First-principles data

When an O atom (bonded to 1 In and 3 Ga; 2.84 Å from the defect) at an O vacancy holding one H (charge -1; as H on metal; the missing O was bonded to 3 In and 1 Ga; nearest metals Ga at 1.8 Å, In at 2.2 Å, In at 2.4 Å, In at 2.7 Å and Ga at 2.8 Å) in amorphous In-Ga oxide (In:Ga = 1:2) is calculated with LAK on r2SCAN geometries (remark: such values missed their lab check; a learned potential made the glass; metals trap two of the electrons, and in HSE06 such forms are almost never as stable as charge +1; includes a lasting rearrangement of the glass), the nuclear quadrupole coupling constant C_Q of ¹⁷O is 4.31 MHz.
We ran LAK on r2SCAN geometries on an O atom (neighbours Ga at 1.81 Å (which has 4 O), Ga at 1.89 Å (4 O), Zn at 1.95 Å (4 O); 3.24 Å from the defect) at an O vacancy with one H 2.4 Å away (charge -1; as H on metal; the missing O was bonded to 1 In, 1 Ga and 2 Zn; the metals nearest to the vacant site are Zn at 1.5 Å, Zn at 1.6 Å, In at 2.0 Å, Ga at 3.0 Å and Ga at 3.6 Å) in amorphous In-Ga-Zn oxide (In:Ga:Zn = 1:1:2) (remark: such values missed their lab check; a learned potential made the glass; it may ionize in a larger cell; metals trap two of the electrons, and in HSE06 such forms are almost never as stable as charge +1; includes a lasting rearrangement of the glass; the sign means little, as η is near 1) and found that its nuclear quadrupole coupling constant C_Q of ¹⁷O is -4.23 MHz and its EFG tensor asymmetry is 0.96.
We ran HSE06 on r2SCAN geometries on an O atom (bonded to 2 In and 1 Ga; 3.02 Å from the defect) at an O vacancy holding one H (charge -1; as H on metal; the missing O was bonded to 3 In; nearest metals In at 1.7 Å, In at 1.8 Å, In at 2.2 Å, Zn at 3.1 Å and In at 3.2 Å) in amorphous InGaZnO4 (remark: such values missed their lab check; a learned potential made the glass; it may ionize in a larger cell; metals trap two of the electrons, and in HSE06 such forms are almost never as stable as charge +1) and found that its nuclear quadrupole coupling constant C_Q of ¹⁷O is 4.73 MHz.
We ran DFT-r2SCAN on an O atom (bonded to 3 Ga; 2.85 Å from the defect) at an O vacancy (charge 0; the missing O was bonded to 3 Ga; nearest metals Ga at 1.4 Å, Ga at 1.7 Å, Ga at 2.1 Å, Ga at 3.1 Å and Ga at 3.6 Å) in a-In-Ga-O (cation ratio In:Ga = 1:5) (remark: such values missed their lab check; a learned potential made the glass) and found that its nuclear quadrupole coupling constant C_Q of ¹⁷O is 4.98 MHz and its EFG tensor asymmetry is 0.30.
When an O atom (bonded to 2 Ga and 2 Zn; 3.39 Å from the defect) at interstitial H (charge +1; as a hydroxyl; nearest metals Ga at 2.4 Å, Zn at 2.4 Å, Ga at 2.7 Å, Ga at 2.7 Å and Zn at 2.9 Å) in amorphous Ga-Zn oxide (Ga:Zn = 1:1) is calculated with DFT-r2SCAN (remark: such values missed their lab check; a learned potential made the glass; includes a lasting rearrangement of the glass), the nuclear quadrupole coupling constant C_Q of ¹⁷O is 2.72 MHz and the EFG tensor asymmetry is 0.28.
We ran r2SCAN with semicore states on an O atom (bonded to 2 Ga and 1 Zn at 1.83 to 1.94 Å) (the higher in coupling of 2 such) in a-Ga-Zn-O (cation ratio Ga:Zn = 2:1) (quenched structure 4, no defects) (remark: such values missed their lab check; a learned potential made the glass) and found that its nuclear quadrupole coupling constant C_Q of ¹⁷O is 5.79 MHz.
We ran HSE06 on r2SCAN geometries on an O atom (bonded to 3 Ga; 3.28 Å from the defect) at an O vacancy (charge 0; the missing O was bonded to 3 Ga; nearest metals Ga at 1.4 Å, Ga at 1.8 Å, Ga at 2.2 Å, Ga at 2.8 Å and Ga at 3.0 Å) in am-Ga2O3 (remark: such values missed their lab check; a learned potential made the glass) and found that its nuclear quadrupole coupling constant C_Q of ¹⁷O is 5.76 MHz.
When an O atom (bonded to 1 Ga and 3 Zn; 2.71 Å from the defect) at an O vacancy holding one H (charge -1; as H on metal; the missing O was bonded to 2 In and 2 Zn; nearest metals In at 1.7 Å, In at 2.1 Å, Zn at 2.3 Å, Zn at 2.3 Å and In at 3.2 Å) in a-InGaZnO (In:Ga:Zn = 4:2:3) is calculated with LAK on r2SCAN geometries (remark: such values missed their lab check; a learned potential made the glass; metals trap two of the electrons, and in HSE06 such forms are almost never as stable as charge +1), the nuclear quadrupole coupling constant C_Q of ¹⁷O is -1.56 MHz.
We ran DFT-r2SCAN on an O atom (bonded to 3 In; 2.18 Å from the defect) at an O vacancy (charge +2; the missing O was bonded to 2 In, 1 Ga and 1 Zn; nearest metals In at 2.1 Å, Ga at 2.2 Å, In at 2.3 Å, Zn at 2.6 Å and In at 3.2 Å) in a-InGaZnO (In:Ga:Zn = 2:3:1) (remark: such values missed their lab check; a learned potential made the glass) and found that its nuclear quadrupole coupling constant C_Q of ¹⁷O is 6.30 MHz and its EFG tensor asymmetry is 0.22.
When an O atom (bonded to 2 In and 1 Ga at 1.81 to 2.11 Å) (the lower in coupling of 2 such) in a-InGaZnO (In:Ga:Zn = 10:1:1) (quenched structure 5, no defects) is calculated with LAK on r2SCAN geometries (remark: such values missed their lab check; a learned potential made the glass), the nuclear quadrupole coupling constant C_Q of ¹⁷O is 3.79 MHz.
When an O atom (bonded to 4 Zn; 2.85 Å from the defect) at interstitial H (charge -1; as H on metal; nearest metals Zn at 1.6 Å, Zn at 1.9 Å, Zn at 2.7 Å, Ga at 2.9 Å and Zn at 3.3 Å) in a-InGaZnO (In:Ga:Zn = 1:3:6) is calculated with LAK on r2SCAN geometries (remark: such values missed their lab check; a learned potential made the glass; usually not the lowest form at this charge; includes a lasting rearrangement of the glass), the nuclear quadrupole coupling constant C_Q of ¹⁷O is 2.75 MHz.
When an O atom (bonded to 3 In and 1 Ga; 3.56 Å from the defect) at an O vacancy with one H 2.4 Å away (charge -1; as H on metal; the missing O was bonded to 1 In and 2 Ga; the metals nearest to the vacant site are Ga at 1.3 Å, In at 1.9 Å, Ga at 2.2 Å, Ga at 3.6 Å and In at 3.6 Å) in a-In-Ga-O (cation ratio In:Ga = 1:1) is calculated with LAK on r2SCAN geometries (remark: such values missed their lab check; a learned potential made the glass; metals trap two of the electrons, and in HSE06 such forms are almost never as stable as charge +1), the nuclear quadrupole coupling constant C_Q of ¹⁷O is 1.93 MHz.